Calculated properties

DFT-PBEsol predicts that LaCuBi2 (space group P4/nmm, No. 129) (remark: doubtful) has a density of states N(E) averaged over approximately E_F ± 0.2 eV of 0.359 states/eV per atom.

DFT-HSE06 gives Pb2HfTiO6 (space group Imm2, No. 44) (at a pressure of 4 GPa) a volume per atom of 13.7 Å³/atom.

DFT-HSE06 predicts that Cu2CdTiS2Se2 (space group Fmm2, No. 42) (at the lattice parameters of Cu2ZnTiS2Se2) has a lowest zone-centre optic mode frequency (negative when imaginary) of 43.43 1/cm.

AFQMC predicts that SrO2 (space group I4/mmm) has a cohesive energy E_c of 4.498 eV per atom.

HSEsol predicts that CoBiSe (space group Pmn21, No. 31) has a B_0 of 110 GPa.

DFT-PBEsol gives Mn3Co4Ge (space group I4/mmm, No. 139) (ε_biax = +0.8% in the (100) plane) (remark: without LO-TO splitting) an ω_max(Γ) of 301 1/cm.

MACE-MPA-0+D3(BJ) (machine-learned potential) gives CdI2-type hafnium(IV) sulfide a volume per atom of 21.6 Å³/atom.

TASK gives RbIrS2 (space group R-3m) an effective mass of electrons of 0.48 m0.

SevenNet-0 (machine-learned potential) predicts that Nb2Sn (space group Cmmm, No. 65) has a B_0 of 140 GPa.

DFT-HSE06 gives Li2Tl2STe3 (space group C2, No. 5) a mean separation ⟨d⟩ between tellurium and its 4 closest neighbors of 2.817 angstrom.

AM05 gives magnesium germanium nitride (space group P3m1, No. 156) (-2% [0001] uniaxial strain) a strain energy E_s of 3.926 meV per atom and an axial stress under uniaxial loading (tensile positive) of -5.036 GPa.

rVV10 predicts that CsHgInBr6 (space group P312) (remark: doubtful: it includes the strain energy of another functional's geometry) has a formation energy per atom of -1.14 eV per atom.

MS-B86bl gives BaCa3Zn2 (space group P4mm, No. 99) a density of states N(E) averaged over approximately E_F ± 0.4 eV of 0.847 states/eV per atom.

PET-OMAD-S (machine-learned potential) gives MgCu2Ga (space group Fm-3m) a G_Hill of 25.21 GPa, a Young's modulus (Voigt–Reuss–Hill average) of 69.35 GPa, a stiffness matrix element C11 of 101.3 GPa, a stiffness matrix element C12 of 88.60 GPa, a stiffness matrix element C44 of 57.12 GPa and a ν_VRH of 0.376.

DFT-r2SCAN gives Ba2SrCaS4 (space group Cmmm, No. 65) a static k value of 17.1.

DFT-PBEsol gives Zr2WGe2Si4 (space group C222) an elastic Debye temperature θ_D of 531.1 K.

MN15-L predicts that IrPt2Cu (space group Pmmm) has a density of states N(E) averaged over approximately E_F ± 0.2 eV of 0.961 states/eV per atom and a mean Fermi speed of 3.137 10⁵ m/s.

SCAN gives yttrium monoaluminate (space group P3m1, No. 156) (ε_biax = -1% in the (0001) plane) a computed bandgap of 3.59 eV.

BEEF-vdW predicts that Ti6MoW3Al2 (space group I4mm, No. 107) has a formation energy per atom of -0.16 eV per atom.

DFT-r2SCAN gives Ga5AlN4Sb2 (space group P3m1) (remark: without LO-TO splitting) an ω_max(Γ) of 686 1/cm.

r²SCAN+rVV10 predicts that V5Pd (space group Cmmm, No. 65) has a density of states N(E) averaged over approximately E_F ± 0.2 eV of 0.848 states/eV per atom.

r²SCAN+rVV10 predicts that WMo3Te8 (space group Imm2, No. 44) (ε_biax = -1.5% in the (010) plane) (remark: without LO-TO splitting) has an ω_max(Γ) of 294 1/cm.

DFT-r2SCAN predicts that HfVGa (space group P4/nmm, No. 129) has a ρλ product along [001] of 20.51 10⁻¹⁶ Ω m².

DFT-r2SCAN predicts that ZrIr2Li (space group P4/mmm, No. 123) (at the lattice parameters of ZrIr2Zn) has a basal-plane ρ_e-ph at 300 K of 18.77 uOhm cm, a 300 K lattice-scattering resistivity along c of 41.17 uOhm cm, an electron-phonon coupling strength λ of 0.632 and an electron mean free path at 300 K of 6.391 nm.